Q: What does HSE06-D3(BJ)//r2SCAN+rVV10 with a CCSD(T) cluster correction give for the etch step (*Si)(*SiF)2SiF + HF(g) → (*SiF)2SiF2 + *SiH (HF breaking the Si-Si back bond) on Si(110), with one F on each top Si atom (1.25 nm² cell) (remark: r2SCAN+rVV10 missed its lab check on barriers)?
A: The activation barrier (from the adsorbed state) is 1.82 eV, the transition-state energy (relative to the separated reactants) is 1.66 eV, the reverse barrier is 2.39 eV and the overall barrier (largest rise from any state to a later one) is 1.82 eV.

Task: estimate the HSE06-D3(BJ)//r2SCAN+rVV10 result for the reaction O-H* + SiH(NMe2)3 → O-SiH(NMe2)2* + HNMe2 (first ligand exchange) on hydroxylated wurtzite ZnO(0001), with 5.6 bridging OH per nm² (1.08 nm² cell) (remark: r2SCAN+rVV10 missed its lab check on barriers; a higher saddle may lie on the way; the polar slab has an unscreened field).
Answer: activation barrier (from the adsorbed state) 0.76 eV, transition-state energy (relative to the separated reactants) -0.60 eV, reverse barrier (from the adsorbed products) 0.21 eV and overall barrier (largest rise from any state to a later one, desorption included) 1.24 eV

Q: What does r2SCAN+rVV10 give for the reaction O-ZnEt* + H2O → O-Zn(OH)* + C2H6 (co-reactant's ligand exchange; following O-H* + ZnEt2 → O-ZnEt* + C2H6; the grafted Zn is bonded to one O and one OH of the surface) on hydroxylated (111) surface of bixbyite-type In2O3, bearing 3.4 bridging OH groups per square nanometre (1.78 nm² simulation cell) (remark: this method missed its lab check on barriers)?
A: The activation barrier (from the adsorbed state) is 1.23 eV, the transition-state energy (relative to the separated reactants) is 0.14 eV and the reverse barrier (from the adsorbed products) is 1.01 eV.

Task: estimate the ωB97M-V//r2SCAN+rVV10 result for the reaction AcOH → OAc* + H* (by O-H scission, opening one of the surface's Si-O bonds; AcOH = acetic acid) on methylated amorphous SiO2 (a model of SiOCH), with 2.8 Si-CH3 and 1.4 OH per nm² (1.45 nm² cell) (remark: r2SCAN+rVV10 missed its lab check on barriers; a lower, reacted state exists; one patch of a glass that a learned potential made; the slab may have a lower form).
Answer: activation barrier (from the adsorbed state) 1.60 eV

Q: What does HSE06-D3(BJ)//r2SCAN+rVV10 with a ωB97M-V cluster correction give for the reaction Si3H8(g) → SiH(SiH3)2* + H* (dissociative adsorption) at the two atoms of one dimer (bare Ge and bare Ge) on H/Ge(001)-(2×1), H-covered everywhere but the reaction site (2.56 nm² simulation cell) (remark: r2SCAN+rVV10 missed its lab check on barriers)?
A: The activation barrier (from the adsorbed state) is 0.80 eV, the transition-state energy (relative to the separated reactants) is 0.03 eV, the reverse barrier is 2.20 eV and the overall barrier (largest rise from any state to a later one) is 0.80 eV.

Task: estimate the HSE06-D3(BJ)//r2SCAN+rVV10 result for the reaction OH* + Hacac → acac* + H2O (Hacac = acetylacetone (enol)) on a-HfO2 (6.7 OH/nm²) (1.19 nm² periodic slab model) (remark: r2SCAN+rVV10 missed its lab check on barriers; one patch of a glass that a learned potential made).
Answer: activation barrier (from the adsorbed state) 0.40 eV and transition-state energy (relative to the separated reactants) -1.06 eV

Q: What does ωB97M-V//r2SCAN+rVV10 give for the ligand transfer F* + Sn(acac)2 → acac* + SnF(acac), which hands acac to a top Al atom (originally bonded to 5 F) on (11-20) facet of α-AlF3 (in-plane supercell area: 1.39 nm2) (remark: r2SCAN+rVV10 missed its lab check on barriers; a higher saddle may lie on the way; a lower path may exist; the saddle may be that of another motion)?
A: The activation barrier (from the adsorbed state) is 1.15 eV, the transition-state energy (relative to the separated reactants) is -1.37 eV and the reverse barrier (from an intermediate) is 1.19 eV.

Q: What does r2SCAN+rVV10 give for the reaction Si-O + HF → Si-F + H-O of one molecule with one Si-O bond in Al2SiO5 in the amorphous state (site-averaged over 2 representative bonds) (remark: barely checked against measurements; a learned potential made the glass; probably about 0.2 eV too low, to judge by coupled cluster on molecules; the search is unsure in glasses with a metal; the molecule may have easier ways to react; includes the molecule's move from another atom, where it may react more easily)?
A: The activation barrier (from the molecule's lowest state beside the bond) is 1.36 eV.

Task: estimate the rev-vdW-DF2//r2SCAN+rVV10 result for the reaction SiH3* → SiH2* + H* (decomposition of an adsorbed fragment; the group's H moves to a surface C atom that is two bonds from its site) at two neighbouring top atoms (C-SiH3 and bare C) on otherwise H-terminated 4H-SiC(000-1) (0.98 nm² simulation cell) (remark: r2SCAN+rVV10 missed its lab check on barriers).
Answer: activation barrier 0.60 eV and reverse barrier 1.08 eV

Task: estimate the rev-vdW-DF2//r2SCAN+rVV10 result for the reaction MoF6 → MoF5* + F* (dissociative adsorption) on bare Ir(111) surface (1.02 nm² simulation cell) (remark: r2SCAN+rVV10 missed its lab check on barriers; a lower path may exist; other bonds change too).
Answer: activation barrier (from the adsorbed state) 0.40 eV, transition-state energy (relative to the separated reactants) -0.05 eV, reverse barrier 0.10 eV and overall barrier (largest rise from any state to a later one) 0.40 eV

Task: estimate the rev-vdW-DF2//r2SCAN+rVV10 result for the reaction Cl* + H* → HCl(g) (recombinative desorption) at neighbouring atoms of two dimers in one row (Ge-Cl and Ge-H) on otherwise clean Si(001)-2×1, with its top two layers of Ge (2.36 nm² simulation cell) (remark: r2SCAN+rVV10 missed its lab check on barriers; a state with two lone dangling bonds may have a lower, spin-polarized form).
Answer: activation barrier 1.05 eV and overall barrier (largest rise from any state to a later one, desorption included) 1.41 eV

Task: estimate the HSE06-D3(BJ)//r2SCAN+rVV10 result for the reaction N-H* + HfCpCl3 → N-Hf(C5H5)Cl2* + HCl (HfCpCl3 = trichloro(cyclopentadienyl)hafnium) on AlN(0001), with NH2 on three in four of the top Al atoms and NH3 on the rest (1.00 nm² cell) (remark: r2SCAN+rVV10 missed its lab check on barriers; the polar slab has an unscreened field).
Answer: activation barrier (from the adsorbed state) 0.93 eV and transition-state energy (relative to the separated reactants) 0.19 eV

Task: estimate the r2SCAN+rVV10 result for the reaction O-H* + GaCl3 → O-GaCl2* + HCl on a-Al2O3 (7.2 OH/nm²) (1.11 nm² periodic slab model) (remark: this method missed its lab check on barriers; includes a surface proton's move; one patch of a glass that a learned potential made; other bonds change too; the saddle covers only part of the step; the slab has a lower form).
Answer: activation barrier (from the adsorbed state) 1.29 eV

Task: estimate the PBE0-D3(BJ) on r2SCAN+rVV10 geometries result for the reaction Si-CH3 + CH3OH → Si-OCH3 + CH4 of one molecule with one Si-CH3 bond in hydrogenated amorphous silicon carbonitride (SiCN:H) with 39% H (modelled as Si36N22C28H54) (at the bond with the lowest transition state found) (remark: barely checked against measurements; the glass is a bond-switching model; probably about 0.2 eV too low, to judge by coupled cluster on molecules).
Answer: activation barrier (from the molecule's lowest state beside the bond) 1.76 eV

Task: estimate the rev-vdW-DF2//r2SCAN+rVV10 result for the reaction O-[C3H9Si]* + Ru(EtCp)2 → O-Ru(EtCp)* + [C3H9Si]EtCp (Ru(EtCp)2 = bis(ethylcyclopentadienyl)ruthenium) at a full inhibitor layer of (dimethylamino)trimethylsilane (bound by SiMe3(NMe2) + H* → SiC3H9* + C2H7N; 3.9 per nm²), less one molecule per cell, on a-Ta2O5 (4.7 OH/nm²) (1.27 nm² periodic slab model) (remark: not checked against measurements; a higher saddle may lie on the way; crowded by its periodic images; from a constrained structure, not a true saddle; one patch of a glass that a learned potential made; the slab has a lower form).
Answer: activation barrier (from the adsorbed state) 3.06 eV

Q: What does r2SCAN+rVV10 give for the reaction MoO2Cl2 → MoO2Cl* + Cl* (dissociative adsorption) on bare hexagonal La2O3(0001) (1.20 nm² simulation cell) (remark: this method missed its lab check on barriers; a higher saddle may lie on the way; a lower path may exist; the saddle covers only a later part of the step)?
A: The activation barrier (from the adsorbed state) is 0.50 eV, the transition-state energy (relative to the separated reactants) is -2.11 eV, the reverse barrier is 1.08 eV and the overall barrier (largest rise from any state to a later one) is 0.50 eV.